Calculated properties

Calculations on HgZn2S2Se (No. 44) with PBEsol yield a min. optical phonon freq. at Γ (imag. as negative) of 37.92 cm^-1. Calculations on ZrTa2Ga9 (C2/m) with SevenNet-0 (machine-learned potential) yield a min. optical phonon freq. at Γ (imag. as negative) of 37.29 cm^-1.